Computed values

At the ωB97M-V/SMD//B3LYP-D4 with no outer waters level, YF$_{5}$(H$_{2}$O)²⁻ (aq) (octahedral, singlet) shows an IAO net charge q(Y) of 1.41 e, a mean IAO partial charge on the F ligands of -0.71 e, an OH2 ligand group charge from intrinsic atomic orbital analysis of 0.13 e and a most positive H atomic charge (IAO) of 0.428 e.